At the optB88-vdW//r²SCAN+rVV10 level, the reaction O-H* + Hf(MeCp)2Me(OMe) → O-Hf(MeCp)2Me* + MeOH (Hf(MeCp)2Me(OMe) = methoxo(methyl)bis(methylcyclopentadienyl)hafnium) at a full inhibitor layer of (dimethylamino)trimethylsilane (bound by SiMe3(NMe2) + H* → SiC3H9* + C2H7N; 2.5 per nm²), less one molecule per cell, on a-HfO2 with a surface OH coverage of 6.7 per nm² (1.19 nm² cell) (remark: not checked against measurements; one patch of a glass that a learned potential made) shows a transition-state energy (relative to the separated reactants) of 0.19 eV, an activation barrier (from the adsorbed state) of 1.61 eV, a shift of the transition-state energy by the inhibitor (inhibited less uninhibited surface, each at its best site) of 0.96 eV, a reaction energy (from the separated reactants to the adsorbed products) of -0.85 eV and a reaction energy (from the separated reactants to the separated products) of -0.04 eV.
According to r²SCAN+rVV10, the reaction [C2H3O2]* + Ti(NMe2)4 → NMe2* + [C2H3O2]Ti(NMe2)3 (Ti(NMe2)4 = tetrakis(dimethylamido)titanium) at a full inhibitor layer of acetic acid (bound by AcOH + OH* → C2H3O2* + H2O; 3.4 per nm²), less one molecule per cell, on a-SiO2 with a surface OH coverage of 4.1 per nm² (1.45 nm² cell) (remark: not checked against measurements; an unconfirmed saddle; one patch of a glass that a learned potential made; the slab has a lower form) has a transition-state energy (relative to the separated reactants) of -0.11 eV and an activation barrier (from the adsorbed state) of 0.70 eV.
At the rev-vdW-DF2 on r²SCAN+rVV10 geometries level, the reaction Si-CH3 + H2O → Si-OH + CH4 of one molecule with one Si-CH3 bond in porous low-k organosilicate glass (SiCOH) with two methyl groups per three Si atoms (simulated as Si27C18O45H54) (at one 1.83 Å bond picked for a low transition state, with the attacked Si bonded to 3 O and 1 C, and the leaving C to 3 H and 1 Si at angles of 110°, 110° and 112° to the bond) (remark: barely checked against measurements; the glass is a bond-switching model; probably about 0.2 eV too low, to judge by coupled cluster on molecules) shows a transition-state energy (relative to the free gas and the empty glass) of 1.60 eV and an activation barrier (from the molecule's lowest state beside the bond) of 1.94 eV.
According to r²SCAN+rVV10, the reaction Mo(PhEt)2 → C16H19Mo* + H* (by C-H scission; Mo(PhEt)2 = bis(ethylbenzene)molybdenum) on bare W(110) slab (1.13 nm² cell) (remark: this method missed its lab check on barriers; a structure isn't fully relaxed; crowded by its periodic images) has a transition-state energy (relative to the separated reactants) of -3.90 eV.
At the rev-vdW-DF2//r²SCAN+rVV10 level, the reaction [C2H3O2]* + HfCl4 → Cl* + [C2H3O2]HfCl3* at a full inhibitor layer of acetic acid (bound by AcOH + OH* → C2H3O2* + H2O; 5.4 per nm²) on a-Al2O3 with a surface OH coverage of 7.2 per nm² (1.11 nm² cell) (remark: not checked against measurements; one patch of a glass that a learned potential made; the reference layer relaxed to a lower form; the slab has a lower form) shows a transition-state energy (relative to the separated reactants) of 0.56 eV, an activation barrier (from the adsorbed state) of 2.06 eV and a reaction energy (from the separated reactants to the adsorbed products) of 0.55 eV.
At the ωB97M-V//r²SCAN+rVV10 level, the reaction [C6H5N]H* + Hf(NMe2)4 → [C6H5N]Hf(NMe2)3* + HNMe2 (Hf(NMe2)4 = tetrakis(dimethylamido)hafnium) at a full inhibitor layer of aniline (bound by aniline + OH* → C6H6N* + H2O; 3.9 per nm²) on a-Ta2O5 with a surface OH coverage of 4.7 per nm² (1.27 nm² cell) (remark: not checked against measurements; from a constrained structure, not a true saddle; one patch of a glass that a learned potential made; the slab has a lower form) shows a transition-state energy (relative to the separated reactants) of 0.21 eV and an activation barrier (from the adsorbed state) of 1.08 eV.
According to rev-vdW-DF2 on r²SCAN+rVV10 geometries, the reaction Si-F + H2O → Si-OH + HF of one molecule with one Si-F bond in fluorosilicate glass (SiOF) with 7% F (modelled as Si36F8O68) (at one 1.58 Å bond picked as typical, with the attacked Si bonded to F at 1.58, O at 1.60, O at 1.60 and O at 1.63 Å, and the leaving F to 1 Si) (remark: barely checked against measurements; the glass is a bond-switching model; probably about 0.2 eV too low, to judge by coupled cluster on molecules) has a transition-state energy (relative to the free gas and the empty glass) of 0.86 eV and an activation barrier (from the molecule's lowest state beside the bond) of 1.27 eV.
At the RPBE//r²SCAN+rVV10 level, the reaction HfCpCl3 → Hf(C5H5)Cl2* + Cl* (HfCpCl3 = trichloro(cyclopentadienyl)hafnium) on bare Ru(0001) slab (1.01 nm² cell) (remark: r2SCAN+rVV10 missed its lab check on barriers) shows a transition-state energy (relative to the separated reactants) of -0.08 eV.